| crystal | symmetry | system | theory | remark | result |
|---|---|---|---|---|---|
| magnesium zinc selenide MgZn3Se4 | P-43m, no. 215 | hydrogen interstitial defect, ordered phase of the alloy | DD-RSH-CAM | - | nearest-neighbor H-Se distance (charge state +1) 1.48 angstrom; nearest-neighbor H-Zn distance (charge state -1) 1.72 angstrom |
| monoclinic HfO2 | P21/c | S on O's site next to Sr on Hf's site, in its lowest form at each charge | DD-r²SCAN | its two charges lie on unlike sites or axes; not checked against measurements | charge-state transition level (0/−2) referenced to the VBM 3.03 eV; dε(0/-2)/dP, referenced to the VBM 8 meV/GPa; shift per unit pressure of the (0/-2) trap depth measured from the conduction band edge, EC − ET 0 meV/GPa |
| SnF4 (bulk) | I4/mmm | etch reaction SnF4(s) + 3 HNMe2(g) → SnF(NMe2)3(g) + 3 HF(g) | r²SCAN+rVV10 | - | overall reaction energy, normalized per atom removed 3.70 eV |
| amorphous ternary oxide containing indium and zinc in a mole ratio of 1 to 1 | - | O atom (bonded to 2 In and 2 Zn; 3.49 Å from the defect) at interstitial H (charge -1; as H on metal; nearest metals In at 1.8 Å, In at 2.7 Å, Zn at 2.9 Å, In at 2.9 Å and Zn at 3.5 Å) | r2SCAN | such values missed their lab check; a learned potential made the glass; the structure isn't a minimum in HSE06; usually not the lowest form at this charge | C_Q (e²qQ/h) of ¹⁷O -2.52 MHz; electric field gradient asymmetry parameter 0.83 |
| reaction Ti(CH3CH(CH3)O)4* → Ti(CH3CH(CH3)O)3* + CH3CH(CH3)O* on Si-terminated C54-TiSi2(111) | - | - | harmonic transition-state theory on rev-vdW-DF2 | this method missed its lab check on barriers | base-10 logarithm of the forward reaction rate constant in s⁻¹ at 200 °C -2.2; base-10 logarithm of the forward reaction rate constant in s⁻¹ at 300 °C 0.3; base-10 logarithm of the forward reaction rate constant in s⁻¹ at 400 °C 2.2 |
| the aqueous cleavage of the Si-Si bond of SiH(SiH3)2-SiH3 (a cluster model of silicon) by water | - | 6 further explicit waters, in pure water, associative path | r²SCAN-D4/SMD//B3LYP-D4 | this method missed its lab check; the change with temperature is unreliable | decadic logarithm of the Eyring–Polanyi rate per bond in s⁻¹ at 80 °C in neat water -8.4; decadic logarithm of the Eyring–Polanyi rate per bond in s⁻¹ at 160 °C in neat water -6.2 |
| the gas-phase protolysis Ti(CH3O)2F2 + CH3OH → Ti(CH3O)3F + HF | - | - | ωB97X-D3(BJ) | - | activation entropy at 298 K and 1 bar relative to the separated reactants on the singlet surface -181.0 J/(mol K); ΔZPE‡ (singlet, relative to separated reactants) -2.5 kJ/mol |
| wurtzite gallium(III) nitride | P63mc, no. 186 | arsenic–hydrogen complex (As_N–H_i), charge 0, spin 1/2, about Cs symmetry, nucleus: H with 1 N at 1.06 Å and 1 Ga at 1.82 Å, part of the defect, 1.82 Å from the atom with the most spin | HSE06 | this charge is never the stable one | ¹H Fermi contact coupling -48.6 MHz; T(¹H) (A∥ = A_iso + 2T) 39.4 MHz; net unpaired spin inside the atomic Voronoi polyhedron 0.239 electrons; Ns↑ − Ns↓ in the atom's PAW sphere -0.009 electrons; p-orbital spin population in the atom's PAW sphere 0.029 electrons |
| Mg-doped 4H-SiC (P6₃mc, 1.56% of C sites substituted, 7.6×10²⁰ cm⁻³) | - | periodic array of neutral dopants, hexagonal site beside 4 Si, at the undoped r2SCAN lattice, site symmetry m, no SOC | TASK on r²SCAN geometries | not checked against measurements; another form is close in energy, and other methods may prefer it | calculated majority-spin in-gap impurity band centroid above the valence band edge 1.56 eV; calculated lower edge of the majority-spin in-gap impurity band relative to the VBM 1.27 eV; calculated energy from the top of the valence band to the top of the majority-spin impurity band within the bandgap 1.84 eV; fractional occupation of the majority-spin impurity band in the band gap 100 %; degree of localisation on Mg of the majority-spin impurity band in the gap 5 %; weight of the majority-spin in-gap impurity band on the neighbors of Mg 38 % |
| reaction H2* → 2 H* on Ni-terminated δ-Ni2Si(100) (axes b < a < c) precovered with 13.4 Si per nm² | - | supercell area of 1.05 nm² | r²SCAN+rVV10//rev-vdW-DF2 | the same calculation in rev-vdW-DF2 missed its lab check on clean surfaces' barriers | transition-state energy relative to the adsorbed reactant 0.66 eV; apparent activation barrier, referenced to the gas-phase reactant 0.58 eV |
| wurtzite AlN co-doped with B (4.17% of cation sites) and Gd (4.17% of cation sites) | - | σ = 0, Al44B2Gd2N48 SQS (one configuration), homogeneous P reversal, wurtzite → h-BN-like → inverted wurtzite | r²SCAN+rVV10 | 4f levels left out | average volume per cation in the transition-state structure 19.90 Å³; lattice parameter ratio c/a of the transition-state structure 1.300; calculated bandgap (at the transition state) 3.27 eV |
| gas-phase dissociative ionization e⁻ + CoEt(CO)4 → Co(CO)4⁺ + C2H5 + 2 e⁻ | - | - | PBE0-D3(BJ)//ωB97X-D3(BJ) | not checked against measurements; the double hybrid and the other functionals disagree; a ground state's spin is unsure | minimum energy thermochemically required for the reaction at 0 K 8.82 eV |
| Cd-doped layered hexagonal ZnO (8.33% of cation sites, layers held flat) | - | epitaxial constraint: wurtzite-phase (0001), biaxial strain +1%, single quasirandom configuration, Zn44Cd4O48 | r²SCAN+rVV10 | not checked against measurements | energy referenced to the wurtzite film 192.8 meV per formula unit |
| V2N | P-31m | Ta migration by the vacancy mechanism, on V's site, paired with a vacancy of V | RPBE on r²SCAN geometries | the same calculation in r2SCAN missed its lab check | Ea for diffusion at constant cv 2.48 eV |
| Co_Ni at the Σ5(210)[001] STGB in NiAl (CsCl structure) | - | GB solute coverage = 5.45 atoms nm⁻² | r2SCAN | the solute's site lies off the boundary plane; the functionals differ on the solute's moment | cobalt solute magnetic moment 0.83 μ_B |
| pristine Mo(110) | - | surface Mo atom (bonded to 10 Mo, and to Co of the adsorbate; level with the adsorbate-free surface's top heavy atom; one of 4 alike) beside the adsorbed product of the step CoCp2 → Co(C5H5)* + C5H5*, areal coverage of 0.89 per square nanometer | RPBE ΔSCF on r²SCAN+rVV10 geometries | its lab check passed, but had no case like this; the product may have lower forms | EB(Mo 3d5/2) (EF = 0, calibrated to one experimental line) 227.71 eV; molybdenum 3d5/2 core-electron binding energy shift (ΔCEBE) from the same level in the substrate -0.18 eV |
| amorphous Al2O3 with fluorine, reconstructed | - | one impact of a neutral 50 eV Ar atom, 0° off-normal, 0 K slab, initial line of flight 0.41 Å from Al (z = 1.6 Å) and 1.94 Å from O (z = 0.8 Å), depth z positive into the slab from the outermost host atom | r²SCAN molecular dynamics | one trajectory, not a mean; a learned potential made the glass | instantaneous slab kinetic energy (t = 0.8 fs) 0.00 eV; instantaneous slab kinetic energy (t = 5 fs) 0.00 eV; instantaneous slab kinetic energy (t = 9.2 fs) 0.01 eV; instantaneous slab kinetic energy (t = 13.4 fs) 0.10 eV; instantaneous slab kinetic energy (t = 18.7 fs) 5.77 eV; instantaneous slab kinetic energy (t = 19.6 fs) 10.42 eV |
| wurtzite Al0.67Sc0.33N(0001) film sandwiched between two Mo(110) electrodes under short-circuit boundary conditions | - | 8 cation planes thick, ordered alloy with zigzag chains of the rarer cation, bcc Mo strained to fit the film, single domain, with Mg in place of all the outermost cations at its top interface, polarized toward the top interface, planes counted from the interface that the polarization points away from | r²SCAN+rVV10 | not checked against measurements; an interface reacted | out-of-plane polar cation–anion displacement in cation layer 1 0.53 angstrom; out-of-plane polar cation–anion displacement in cation layer 2 0.50 angstrom; out-of-plane polar cation–anion displacement in cation layer 3 0.50 angstrom; out-of-plane polar cation–anion displacement in cation layer 4 0.51 angstrom; out-of-plane polar cation–anion displacement in cation layer 5 0.50 angstrom; out-of-plane polar cation–anion displacement in cation layer 6 0.49 angstrom |
| Ruddlesden–Popper (RP) compound Sr4Hf3O10 | - | (001)-oriented film under +2% biaxial strain, space group P21/c, axes of the ideal Ruddlesden-Popper cell with a ≤ b, single domain, 0 K, constant strain | r²SCAN+rVV10 with PBEsol's Born charges and ε∞ | not checked against measurements; the Ruddlesden-Popper cell can't hold tilts that may lower it | avg. static dielectric constant κ 37.4; out-of-plane static dielectric constant 17.9; static dielectric constant ε0 in the a direction 47.2; static dielectric tensor component εbb 47.2; static k value in the c direction 17.9 |
| In on Al sites at the (211) twin boundary in θ-CuAl2 | - | solute on the Al site 0.7 Å away from the interface plane, boundary area of 0.74 nm² per solute atom | r2SCAN | not checked against measurements | E_seg vs. substitutional solute in bulk CuAl2 (E_seg < 0: segregation favored) -0.04 eV |
| HBr over fluorinated c-In2O3(111) (bixbyite, 10.1 F per nm²) | - | coverage 0.56 per nm², reacted: split into Br (on In) and H (on F), 1 Br-H bond opened | r²SCAN+rVV10 | not checked against measurements; one of several forms of this termination; other products may be lower | ΔE_ads, reactive, from the gas phase (exothermic < 0) -1.69 eV |
| Al-O scission by HO2⁻(aq) (no O-O scission in the anion, Al2O3 modeled as the cluster Al(OH)2(H2O)-OAl(OH)2(H2O)) | - | explicit solvation by 3 further H2O, 1 mol dm⁻³ etchant, mechanism in which the metal first coordinates the new ligand | ωB97M-V/C-PCM//B3LYP-D4 | this method missed its lab check; includes the metal's uptake of water; the metal may hold too few waters; forms with a further bridge, which can be much lower, were left out | Gibbs free energy at 25 °C of intermediate Int1 (after the metal binds a new ligand other than water, before bond cleavage) referenced to the infinitely separated reactants -49.2 kJ/mol |
| charge-compensated Ca-doped tetragonal HfO2 (P42/nmc) with Ca on 6.25% of cation sites and vacancies on 3.12% of O sites | - | in-plane lattice fixed to the polar phase's (001) plane at 0% biaxial strain, most stable orientation of this phase, one Hf30Ca2O62 special quasirandom structure | LDA | the same calculation in r2SCAN+rVV10 missed its lab check; the tetragonal cell is distorted, and is tetragonal only on average | energy relative to the polar o-phase (Pca2_1) film -3.1 meV per formula unit |
| Si(100)-(2×1), with one F on each dimer atom | - | etch step (*Si)2CF2 → the surface without it + CF2(g) (CF2 leaving; once the site has reacted with 1 F2; C in place of the reacting Si atom), 1.18 nm² cell | HSE06-D3(BJ)//r²SCAN+rVV10 | r2SCAN+rVV10 missed its lab check on desorption | reaction energy to separated products 3.37 eV |
| Ga2O3 with an amorphous structure | - | Ga atom (bonded to 4 O at 1.83 to 1.88 Å) (the lower in coupling of 2 such), quenched, defect-free, sample ID 6 | LAK on r²SCAN geometries | such values missed their lab check; a learned potential made the glass | C_Q (e²qQ/h) of ⁷¹Ga 8.1 MHz |
| osmium monosilicide | Pm-3m, no. 221 | freestanding NW (wire axis ∥ [110], D = 0.48 nm), 6 atoms/cell, cell formula Os3Si3, 300 K, I ∥ wire axis | RPBE on rescaled r²SCAN geometries | not checked against measurements; partly reconstructed from the ideal cut; gapped, so only thermal carriers conduct and the value is very unsure | ballistic conductance 0.512 G₀; Sharvin conductance per unit area 0.212 ×10¹⁵ S/m²; specific ballistic conductance (G/A) divided by its bulk value 0.441; conductivity relative to bulk at the same constant relaxation time 0.0716 |
| gas-phase dissociative ionization e⁻ + V(NMe2)3 → V(NMe2)2 + NMe2⁺ (rearranged) + 2 e⁻ | - | - | PBE0-D3(BJ)//ωB97X-D3(BJ) | not checked against measurements | minimum energy thermochemically required for the reaction at 0 K 8.86 eV |
| O vacancy with added H and OH near the interface of nitrided SiO2 on the polar faces of 4H-SiC | - | 0.9 Å from interface 1 on the nitrided amorphous SiO2 side, Si face (0001) of 4H-SiC | HSE06 | one site in one model; a lower structure may be missing; not checked against measurements | binding energy (positive if bound) relative to a free H atom and a free OH radical (charge +2 before and after) 8.78 eV; binding energy (positive if bound) relative to a free H atom and a free OH radical (charge 0 before and after) 7.07 eV; binding energy (positive if bound) relative to a free H atom and a free OH radical (Fermi level at the VBM of 4H-SiC) 8.78 eV; binding energy (positive if bound) relative to a free H atom and a free OH radical (Fermi level at mid-gap of 4H-SiC) 7.07 eV; binding energy (positive if bound) relative to a free H atom and a free OH radical (Fermi level at the CBM of 4H-SiC) 7.07 eV |
| ScAl intermetallic | Pm-3m, no. 221 | germanium diffusing by the vacancy mechanism, from Ge_Sc plus V_Sc, ground-state pair has Ge moved to the Al sublattice, rich-limit chemical potentials from the elements or vanishing vacancy formation energy, competing compounds neglected | RPBE on r²SCAN geometries | the same calculation in r2SCAN missed its lab check; an upper bound; diffusion in real samples may be far faster | Q with thermal equilibrium vacancies (Sc-rich limit) 1.77 eV; Q with thermal equilibrium vacancies (Al-rich limit) 0.91 eV |
| P substituting for Cu at the coincidence interface of Al-terminated θ-CuAl2(001) with Ti(0001) | - | Γ = 1/1.08 atoms/nm², 3:15 interface supercell, twisted by 15°, Ti lattice strained 0.1% and -3.6% | r2SCAN | not checked against measurements; an idealized interface, with no sites tried inside the Ti; the partner has distorted; the host has moments that may be an artifact; the interface was relaxed in a higher electronic state; the solute relaxes over 1 Å off that site | E_seg at the most stable segregation site, relative to a substitutional site in bulk CuAl2 (negative if bound) -2.03 eV |
| diamond(111), with one H on each top C atom | - | ordered monolayer of the alkyne C14H26 (C-H* + R-C≡CH → C-CH=CHR*, R = dodecyl), 4.56 molecules per nm², 1 per cell | r²SCAN+rVV10 on rev-vdW-DF2 geometries | this kind of calculation missed its lab check; such changes were mostly too negative | work function change upon coating (vacuum level shift, no band bending) -0.39 eV |
| the reaction SiHC(CH3)(NCH3)2* → Me-amd* + SiH* on Ni(111) | - | Me-amd: N,N'-dimethylacetamidinate | optB88-vdW//rev-vdW-DF2 | the same calculation in rev-vdW-DF2 missed its lab check | transition-state energy relative to the adsorbed reactant 0.02 eV |